Computed values

Within PBEsol+D3, Ge substituting for Ga (site 6 of 6) in Ga6AlP2As5 in Cm (1 in 12) (remark: doubtful: it includes the strain energy of another functional's geometry) is found to have an energy of substitution of 1.2 eV. Within PBEsol, P$_{Sn}^{0}$ in Ba$_4$SnP in P4/mmm (24-atom supercell, elemental reference states) is found to have a defect formation enthalpy ΔH$_f$ of -0.7 eV. Within LDA, S substituting for O (site 4 of 4) in monoclinic LaTaO4 in P21/c (1 in 16) (remark: doubtful: it includes the strain energy of another functional's geometry) is found to have an energy of substitution of 4.0 eV. Within r²SCAN+rVV10, In$_{i}^{0}$ in In$_2$GaAl$_3$P$_6$ in Pm (24-atom supercell, elemental reference states) is found to have a defect formation enthalpy ΔH$_f$ of 4.1 eV. CaHgO$_2$ in R$\bar{3}$m was studied in HSE06, where its a equals 3.603 Å, its length of lattice vector c equals 18.65 Å, its density equals 6.480 g/cm3, its mean nearest-neighbour distance equals 2.061 Å and its shortest interatomic distance d$_{min}$ equals 1.956 Å. Li6TaNbO8 in Pm was studied in PBEsol, where its density equals 4.138 g/cm3, its mean nearest-neighbour distance equals 1.894 Å, its a equals 4.824 Å, its lattice parameter b equals 6.543 Å, its length of lattice vector c equals 5.638 Å and its β (conventional cell) equals 90.00 deg. Within HSE06, the CdZn$_4$O$_5$(100) surface in I$\bar{4}$ (t$_{film}$ = 3.7 Å) is found to have a mean nearest-neighbour distance of 1.851 Å, a film thickness measured between the outermost atomic centers of 2.456 Å and a shortest interatomic distance d$_{min}$ of 1.806 Å. Within HSE06, Nb$_2$CrMo$_3$ in R$\bar{3}$m is found to have an enthalpy of formation of 0.3 eV per atom.